| Formula | Space group | Theory | Result |
|---|---|---|---|
| KCaAsCl$_6$ | P312, no. 149 | r2SCAN + SOC | valence-band spin splitting 8 meV; SOC-induced conduction-band spin splitting 180 meV |
| olivine Mn$_2$GeS$_4$ | - | HSE | calculated min. direct gap 2.20 eV |
| PdSbF$_6$ | Fm-3m, no. 225 | r²SCAN | magnetic moment on the palladium atom 1.04 Bohr magnetons; magnetic moment on the antimony atom -0.04 Bohr magnetons |
| Mg$_2$InAl | R-3m, no. 166 | r²SCAN | PDOS(E$_F$) of indium 5s orbitals per eV per atom of In 0.11; PDOS(E$_F$) of indium 5p orbitals per eV per atom of In 0.41; PDOS(E$_F$) of aluminum 3p orbitals per eV per atom of Al 0.43 |
| Zr$_4$CuAl$_2$ | I4mm, no. 107 | r²SCAN | shortest Zr–Cu bond length 2.83 Å; shortest Zr–Al bond length 2.96 Å |
| HoRu2Si2 | I4/mmm | r²SCAN | mean Bader basin volume V$_{Bader}$ of Ho 15.5 Å³; mean Bader basin volume V$_{Bader}$ of Ru 19.4 Å³; mean Bader basin volume V$_{Bader}$ of Si 13.8 Å³ |
| TaIrTe4 | Cm | r2SCAN+rVV10 | modulus of rigidity 19.1 GPa; tensile modulus 49.2 GPa; transverse contraction ratio 0.29; ρ$_{calc}$ 9.12 g/cm3; B 31.7 GPa; universal anisotropy factor A$_U$ 7.0 |
| BaPuO$_2$N | P4/mmm, no. 123 | r²SCAN | shortest Pu–N bond length 2.09 Å; shortest Pu–O bond length 2.21 Å; shortest Ba–O bond length 3.04 Å |
| Ba2Pt6GeSi | C2/m | r²SCAN | imaginary part of the interband dielectric function at 0.5 eV 45; imaginary part of the interband dielectric function at 0.75 eV 39; imaginary part of the interband dielectric function at 1 eV 23; imaginary part of the interband dielectric function at 1.25 eV 19; imaginary part of the interband dielectric function at 1.5 eV 21; imaginary part of the interband dielectric function at 2 eV 21 |
| Ag$_3$Ga$_5$ | Pmm2, no. 25 | r²SCAN | PDOS(E$_F$) of silver 4d orbitals per eV per atom of Ag 0.052; PDOS(E$_F$) of gallium 4s orbitals per eV per atom of Ga 0.12; PDOS(E$_F$) of gallium 4p orbitals per eV per atom of Ga 0.27 |
| La$_2$RhAg$_2$ | C2/m, no. 12 | r²SCAN | real part of the relative permittivity at 633 nm -0.51; imaginary part of the relative permittivity at 633 nm 15 |
| CuIBr$_3$ | P-1, no. 2 | r2SCAN+rVV10 | n-type DOS effective mass 2.3 m0; effective density of states at the conduction band edge at 300 K 8.5e+19 cm^-3; splitting between the lowest CB and the next like-spin CB 0.27 eV; effective mass of holes 3.4 m0; density of states effective mass of holes 5.5 m0; N$_v$ at 300 K 3.2e+20 cm^-3 |